Computed values

MoSeTe (space group R3m), two-dimensional crystal, 2 layers; r2SCAN meta-GGA; directionally averaged hole effective mass (harmonic mean): 1.611 mₑ
SnSiO4 (space group C2); DFT (PBE) (remark: doubtful); directionally averaged hole effective mass (harmonic mean): 2.274 mₑ
HfSnS4 (space group Imma); DFT (PBEsol); directionally averaged hole effective mass (harmonic mean): 0.322 mₑ
hexagonal MoTe2, two-dimensional crystal, 3 layers; rev-vdW-DF2; directionally averaged hole effective mass (harmonic mean): 1.451 mₑ
Li4TaNb3O12 (space group R3); r2SCAN meta-GGA; directionally averaged hole effective mass (harmonic mean): 2.034 mₑ; LiNbO3–LiTaO3 mixing energy (R3c endmembers as reference): 1.561 meV per atom
InGa3As4 (space group Amm2); r2SCAN meta-GGA; directionally averaged hole effective mass (harmonic mean): 0.080 mₑ
beta-GaSe (space group P63/mmc), sheet, 3 layers; r2SCAN+D4; directionally averaged hole effective mass (harmonic mean): 1.798 mₑ
Sn2PtSSe5 (space group Cm), sheet, 2 layers; r2SCAN+D3(BJ) (remark: doubtful); directionally averaged hole effective mass (harmonic mean): 1.574 mₑ
ScAl3N4 (space group P-43m); DFT-LDA; directionally averaged hole effective mass (harmonic mean): 1.873 mₑ
B6C3Se2S, two-dimensional crystal; DFT-LDA; directionally averaged hole effective mass (harmonic mean): 0.334 mₑ
GaAlTe2 (space group P3m1); PBE+D3; directionally averaged hole effective mass (harmonic mean): 0.286 mₑ
ScGaAlInO6 (space group R3); RPBE; directionally averaged hole effective mass (harmonic mean): 1.691 mₑ
CaZrO3 (space group P3m1); DFT-LDA (remark: doubtful); directionally averaged hole effective mass (harmonic mean): 2.696 mₑ
Hf2TiSi3C6 (space group P31m); vdW-DF-cx; directionally averaged hole effective mass (harmonic mean): 0.870 mₑ
CsSrI2Cl (space group Pm); DFT (PBEsol) (remark: doubtful); directionally averaged hole effective mass (harmonic mean): 1.329 mₑ
K2BiNbO6 (space group Fm-3m); revTPSS (remark: doubtful); directionally averaged hole effective mass (harmonic mean): 1.438 mₑ
La2FeO2S2 (space group C2/m); DFT (PBEsol) (remark: doubtful: the gap is so narrow that the bands may be inverted); directionally averaged hole effective mass (harmonic mean): 4.284 mₑ
GeSb2Se2Te2 (space group R3m); MS2; directionally averaged hole effective mass (harmonic mean): 0.193 mₑ
NaInTe2 (space group I4/mcm); DFT (PBEsol); directionally averaged hole effective mass (harmonic mean): 0.458 mₑ
Mg2Cd4SSe5 (space group P3m1); DFT (PBE); directionally averaged hole effective mass (harmonic mean): 0.345 mₑ
CdHg2ZnS4 (space group Cm); DFT (PBE); directionally averaged hole effective mass (harmonic mean): 0.131 mₑ; G_VRH: 19.12 GPa; VRH-averaged elastic modulus E: 51.39 GPa
Sc2GaN3 (space group I4/mmm); revTPSS; directionally averaged hole effective mass (harmonic mean): 0.337 mₑ
BaSrZr2O6 (space group Imm2); DFT (PBE) (remark: doubtful); directionally averaged hole effective mass (harmonic mean): 2.487 mₑ
KLiTaNbO6 (space group R3); r2SCAN meta-GGA (remark: doubtful); directionally averaged hole effective mass (harmonic mean): 1.982 mₑ
Ga4Al2P3Sb2As (space group Cm); DFT-LDA; directionally averaged hole effective mass (harmonic mean): 0.173 mₑ; Ga4Al2P3As3–Ga4Al2P3Sb3 mixing energy (Cm endmembers as reference): 1.504 meV per atom
Sb4SSe3Te2 (space group Cm), two-dimensional crystal, 2 layers; r2SCAN+D3(BJ) (remark: doubtful); directionally averaged hole effective mass (harmonic mean): 0.529 mₑ
Bi2Sb2SeSTe4 (space group Cm), sheet, 2 layers; optB88-vdW; directionally averaged hole effective mass (harmonic mean): 0.420 mₑ
BeAlGaO4 (space group P21/m); DFT-LDA; directionally averaged hole effective mass (harmonic mean): 2.563 mₑ; BeGa2O4–BeAl2O4 mixing energy (P21/m endmembers as reference): 8.263 meV per atom
ScInAlN3 (space group Cc); r2SCAN meta-GGA (remark: doubtful); directionally averaged hole effective mass (harmonic mean): 1.598 mₑ
Mg2HfSnO6 (space group R3); WC (remark: doubtful); directionally averaged hole effective mass (harmonic mean): 2.081 mₑ
Au2SbAsO8 (space group C2); DFT (PBE); directionally averaged hole effective mass (harmonic mean): 1.997 mₑ
Sc6AlInN8 (space group Pm); DFT (PBE); directionally averaged hole effective mass (harmonic mean): 0.614 mₑ; Sc3InN4–Sc3AlN4 mixing energy (P21/m endmembers as reference): 16.01 meV per atom